Calculations on Y<sub>12</sub>ZrIn<sub>3</sub> (space group P4/mmm) with r²SCAN yield an elastic constant (C11) of 77.2 GPa, an elastic constant (C12) of 32.3 GPa, an elastic constant (C13) of 33.6 GPa, an elastic constant (C33) of 79.5 GPa, an elastic constant (C44) of 34.8 GPa and an elastic constant (C66) of 33.8 GPa.

Calculations on MgPd<sub>2</sub>Al (space group P4/mmm) with r²SCAN yield an interband ε2 (3 eV) of 6.3 and an interband ε2 (5 eV) of 5.2.

Calculations on (PH<sub>4</sub>)(HI<sub>2</sub>) (space group Cm) with r2SCAN+rVV10 yield a hole mass (at 21° from [101]) of 0.77 m_e, a hole mass (along b) of 5.2 m_e and a hole mass (at 26° from [10−1]) of 20 m_e.

With r²SCAN, we obtain for Zr<sub>6</sub>CoRh (space group I4/mmm) a colour CIELAB (L*) of 81, a colour CIELAB (a*) of 1, a colour CIELAB (b*) of 5 and a colour CIELAB (C*) of 5.